Calculated properties

compound	space group	system	lab value	theory	remark	electron work function [eV]
η2-CuAl	C2/m	(100) surface plane, 11.0 Å thick film	-	WC	-	3.93
Cr₂WNbN₂	P4/nmm	(100) surface plane, 6.0 Å thick film	-	DFT-PBE	doubtful	4.20
LaBi	-	(001) film, about 10 Å thick, with Y for the outermost La	-	PW91	-	4.00
rock-salt InN	Fm-3m	(001) surface plane, 7.0 Å thick film	-	DFT-PBE	doubtful	4.24
K	Im-3m	(001) surface, 10.4 Å film	K (Im-3m): work function 2.2 eV (photoelectric)	AM05	-	2.17
ZnNiSe₂	R-3m	(11-20) surface plane, 5.4 Å thick film	-	DFT-r2SCAN	-	4.77
C54 TiSi₂	Fddd	(001) surface plane, 17.0 Å thick film	TiSi2 (Fddd): work function 4 eV	DFT-r2SCAN	-	3.59
1T-TiSe₂	P-3m1	atomically thin sheet, 3 ML	-	DFT (LDA)	-	5.64
Al₂NiCo	Pmma	(100) surface plane, 6.1 Å thick film	-	DFT-PBEsol	-	4.93
Al₂Ti	-	(010)-oriented film, thickness ≈ 12 Å, Ir substituted for the outermost Al	-	DFT (LDA)	-	4.43
NbSSe	R3m	atomically thin sheet, 2 ML	-	MS2	doubtful	5.75
eta-Sn₄Au	Ccce	(001) surface plane, 10.0 Å thick film	-	DFT-PBE	-	4.29
IrMo	R-3m	(10-10) surface plane, 6.3 Å thick film	-	r²SCAN+rVV10	-	4.72
Ni	-	(0001)-oriented film, thickness ≈ 12 Å, Au substituted for the outermost Ni	-	DFT (LDA)	-	5.37
Ag₂Li	P-3m1	(0001) surface plane, 13.7 Å thick film	-	DFT-PBE	-	3.99
ordered Sr₀.₅Ca₀.₅	P4/mmm	(110) surface plane, 17.3 Å thick film	-	DFT-HSE06	-	2.58
NiAs-type SnCu	P63/mmc	(10-10) surface, 14.3 Å film	-	DFT (LDA)	-	4.39
Hf2TiN3	Immm	(001) surface, 14.0 Å film	-	rev-vdW-DF2	-	3.76
NiPtV	Imm2	(110) surface plane, 4.3 Å thick film	-	DFT-PBE	-	4.83
Fe3CoNi3	Imm2	(100) surface, 3.7 Å film	-	DFT-PBEsol	-	4.42
Co3Al	Pm-3m	(111) surface, 6.1 Å film	-	DFT-PBEsol	-	4.91
hexagonal SnPt	-	(11-20) surface plane, 4.1 Å thick film	-	revPBE	-	4.38
Ga2CO	P3m1	(11-20) surface, 5.0 Å film	-	DFT-PBE	doubtful	4.95
AuCoSi₄	R-3m	(11-20) surface plane, 3.9 Å thick film	-	DFT-PBEsol	-	4.65